DFT results

MACE-MPA-0 (machine-learned potential) gives SnGe3 (R-3m) a lowest optical phonon at the zone centre (negative if imaginary) of 37.55 cm⁻¹. PBEsol predicts that Ru3Ir (P-6m2) has a resistivity from phonons at 300 K (in the basal plane) of 7.020 μΩ cm, a resistivity from phonons at 300 K (along c) of 8.269 μΩ cm, an electron-phonon coupling constant λ of 0.396 and an electrons' mean free path at 300 K of 7.856 nm. r²SCAN predicts that GeO4Zr (No. 141) has a highest zone-centre vibration of the computed cell of 905.3 cm⁻¹. PBEsol predicts that B2BaHfO6 (No. 167) has a calculated smallest direct gap of 4.810 eV. r²SCAN gives PdPt2Sb2 (No. 166) a lattice constant a of 4.028 Å, a lattice constant c of 21.28 Å, a density of 12.33 g/cm³, a mean distance to the nearest neighbour of 2.654 Å, a shortest distance from Pd to its first shell of neighbours of 2.790 Å and a longest distance from Pd to its first shell of neighbours of 2.813 Å. PBEsol predicts that CuIr4 (No. 87) has a calculated band gap of 0.0 eV. PET-OMat-S (machine-learned potential) predicts that NbRu2Al (Fm-3m) (+1.5% biaxial strain in the (001) plane) has an energy relative to the unstrained cell of 8.375 meV/atom and a mean in-plane stress, positive in tension of 5.968 GPa. PET-OMAD-S (machine-learned potential) gives Mo8CuAg (P-1) an energy of formation of 0.3 eV per atom. r2SCAN+rVV10 gives MnPbPd2 (No. 225) a net moment of 1.1 μB per atom. HISS predicts that CsH2I (No. 59) ((001)-plane biaxial strain: +2.4%) has a calculated band gap of 5.8 eV. MACE-MPA-0 (machine-learned potential) gives Nb2Ta (No. 12) (uniaxial [100] strain of +1%) a volume of 18 Å³ per atom. r2SCAN+rVV10 gives ordered In0.2Ga0.8P (No. 82) a hole mass (harmonic mean over directions) of 0.220 m_e.